Simulation summary

K12WO6 (P21/c) by r2SCAN meta-GGA -> least plasma energy over polarisations 0.15 eV, ratio of the second-greatest to the greatest of the three principal plasma energies 1, share of sunlight that a flat surface absorbs 38 %, transmittance of daylight through a film 10 nm thick 97 %, plasmonic quality −ε1/ε2 at 633 nm 5.22, reflectance at 633 nm 80 %
Cs2LiCu5Se6 (P4_2/nnm), wavelength: 555, thickness: 200 by DFT (PBEsol) -> least plasma energy over polarisations 2.05 eV, ratio of the second-greatest to the greatest of the three principal plasma energies 1, reflectance at 555 nm 8 %, plasmonic quality −ε1/ε2 at 555 nm 0.00, lightness L* 37, redness a* 19
Ga6N5 (P3m1) by r2SCAN meta-GGA -> least plasma energy over polarisations 0.56 eV, ratio of the second-greatest to the greatest of the three principal plasma energies 1, share of sunlight that a flat surface absorbs 59 %, transmittance of daylight through a film 200 nm thick 25 %, plasmonic quality −ε1/ε2 at 555 nm 0.00, reflectance at 555 nm 14 %
InAl2S4 (Fd-3m) by r2SCAN meta-GGA -> least plasma energy over polarisations 3.45 eV, ratio of the second-greatest to the greatest of the three principal plasma energies 1, share of sunlight that a flat surface absorbs 65 %, transmittance of daylight through a film 10 nm thick 87 %, plasmonic quality −ε1/ε2 at 633 nm 0.00, reflectance at 633 nm 9 %